Computed values

crystal; space group; system; functional; remark; result; lab value
PtGe3S2Se2; Imm2; -; rev-vdW-DF2; -; formation energy -0.20 eV per atom; -
CaZrCo4Si4; C2/m; -0.75% uniaxial strain along [010]; PET-OMat-S (machine-learned potential); -; "energy relative to the unstrained cell 0.494 meV/atom; uniaxial stress, positive in tension -1.486 GPa"; -
CdAl2Se4; Fd-3m; on the lattice of CdCr2Se4; DFT (PBE); -; bulk modulus 72 GPa; unstrained CdAl2Se4 (tetragonal, chalcopyrite type, I-4): bulk modulus = 52.1 GPa (Birch-Murnaghan fit)
VPt2Si2Ge; Fmmm; -; DFT (PBE); -; largest spin moment on one atom 2.160 μB; -
SiGe; I212121; -; HSE06@PBE; -; calculated band gap 0.96 eV; Si0.5Ge0.5 (alloy, amorphous): optical gap = 1.45 eV (film, hydrogenated a-Si,Ge:H, about 50 at.% Ge, glow discharge, Tauc plot)
antifluorite Li2Te; -; +2.25% uniaxial strain along [001]; GW (G0W0@LDA); -; calculated smallest direct gap 4.397 eV; -
Pb2ZrTiO6; R3m; -; DFT (PBEsol); -; hole mass (harmonic mean over directions) 0.617 m_e; -
CuPt-ordered GaAlAs2; R3m; -; PBE+D3(BJ); without LO-TO splitting; highest zone-center phonon 364 cm⁻¹; -